Simulation summary

Sb$_{8}$S$_{3}$ (R-3m, No. 166); r2SCAN+D4; magnetization M 0.0 μ_B/atom
Ho$_{2}$ZnSb$_{4}$ (P-4m2, No. 115); r2SCAN+rVV10; ratio of the two largest principal plasma energies (smaller/larger) 1; α$_{sol}$ (flat surface) 47 %; luminous transmittance in daylight (200 nm film) 0.00 %; plasmonic FOM (−Re ε/Im ε) at 555 nm 0.00; reflectance at 555 nm 46 %; difference in %R between polarizations (λ = 555 nm) 0 points
BaZnPF (P4/nmm, No. 129); r2SCAN; ρ 5.15 g cm⁻³; decomposition energy (negative if stable) -14 meV/atom; energy of cohesion 4.05 eV/atom
Cu$_{2}$CdSnTe$_{2}$Se$_{2}$ (C2, No. 5), temperature: 300; r2SCAN (remark: without scattering by electrons); maximum directional lattice thermal conductivity at room temperature from the Boltzmann transport equation with r2SCAN 4.32 W m-1 K-1; average lattice thermal conductivity κ$_{L}$ at room temperature without isotope scattering (Boltzmann transport equation, r2SCAN) 4.13 W m-1 K-1; κ$_{ph}$,a (300 K, r2SCAN BTE) 3.85 W m-1 K-1; b-axis κ$_{l}$ at room temperature obtained by solving the BTE with the r²SCAN functional 4.25 W m-1 K-1; lattice thermal conductivity along the c axis at room temperature (BTE, r2SCAN) 4.32 W m-1 K-1
wallisite (TlPbCuAs2S5); BSE on r2SCAN; sulfur K-edge XANES linear dichroic signal 0.54 Mb; BSE core-exciton binding energy of the first S K-edge peak 0.5 eV
CdZn3Se4 (I-42m), temperature: 300; Boltzmann equation in PET-MAD, on a structure that the potential relaxed and DFT didn't; wave-like tunneling fraction of κ$_{L}$ at room temperature from the Boltzmann transport equation with a machine learning potential 1.52 %; Γ$_{4ph}$/Γ$_{total}$ of heat-carrying modes (300 K, BTE, ML potential) 14.7 %; MFP below which phonons contribute 50% of κ$_{lat}$ at room temperature (ML potential, BTE) 146.8 nm; a-axis lattice thermal conductivity at room temperature (BTE, machine-learned potential) 8.79 W m-1 K-1; lattice contribution to the thermal conductivity along b at room temperature (Boltzmann transport, ML interatomic potential) 8.79 W m-1 K-1; κ$_{L}$ along c at room temperature (MLIP-BTE) 7.95 W m-1 K-1
La2PdCu (Amm2); r2SCAN; K$_{0}$ 58 GPa
SrZn2P2 (P-3m1); r2SCAN; κ$_{ph}$,a (300 K, r2SCAN BTE) 8.91 W m-1 K-1; b-axis κ$_{l}$ at room temperature obtained by solving the BTE with the r²SCAN functional 8.91 W m-1 K-1; lattice thermal conductivity along the c axis at room temperature (BTE, r2SCAN) 5.94 W m-1 K-1; phonon mean free path at which the normalized cumulative κ$_{L}$ reaches 0.5 (BTE with r2SCAN, T = 300 K) 52.1 nm; average lattice thermal conductivity κ$_{L}$ at room temperature without isotope scattering (Boltzmann transport equation, r2SCAN) 8.33 W m-1 K-1; four-phonon (4ph) share of scattering among the phonons responsible for heat transport at room temperature from the Peierls–Boltzmann equation in r2SCAN 11.4 %